Simulation summary

hexagonal Y3InO (space group P6_3/mmc), substitutional Se impurity at the O site, 1 of 6 replaced / DFT (r2SCAN) / substitution energy 4.3 eV
tetragonal EuCuGa3 (space group I4mm), substitutional Si impurity at the Ga site (5-fold site), 1 of 15 replaced / PET-OMat-S (machine-learned potential) (remark: not the ground state) / substitution energy 0.0 eV
cubic Pd4Al (001) surface (space group P2_13), 13.2 Å thick / PET-MAD-S 1.6 (machine-learned potential) / surface energy 1.7 J/m²
tetragonal La2YNi2B2N3 (space group I4/mmm) / MACE-MPA-0 (machine-learned potential) / volume 14 Å³ per atom
monoclinic ZrTi3V2C6 (110) surface (space group C2/m), 8.7 Å thick / GAM / work function 3.8 eV
tetragonal Sr2GaAl7 (space group P-4m2) / hybrid DFT (HSE06) / density of states within about 0.4 eV of the Fermi level 0.211 states/eV per atom
tetragonal Pd5Zn4Al (110) surface (space group P4/mmm), 8.8 Å thick / PET-OMat-S (machine-learned potential) / surface energy 1.0 J/m²
tetragonal ScHfCoZn (110) surface (space group P4mm), 4.5 Å thick / DFT-PBEsol / net moment 0.0 μB per atom
orthorhombic Mg5Rh2Pt (space group Pbam), neutral Rh-on-Pt antisite, supercell size: 32 atoms / DFT (r2SCAN) / density of states within about 0.4 eV of the Fermi level 0.362 states/eV per atom
triclinic CuAgBiO4 (space group P-1) / SevenNet-0 (machine-learned potential) / energy of formation -0.7 eV per atom
triclinic Sn5Ge11 (space group P1), neutral Sn vacancy (site 1 of 5), supercell size: 48 atoms / HISS / density of states within about 0.4 eV of the Fermi level 0.127 states/eV per atom
triclinic Ba8IrO2 (space group P-1) / HISS / density of states within about 0.4 eV of the Fermi level 0.716 states/eV per atom